compound	space group	system	method	result
B2 InY	Pm-3m	on the lattice of MgY	r²SCAN	density of states within about 0.2 eV of the Fermi level 0.530 states/eV per atom; mean Fermi velocity 5.036 10⁵ m/s
trigonal WMoS2Se2	P3m1	-3% (0001) biaxial strain	PBE+D3(BJ)	volume 17.6 Å³ per atom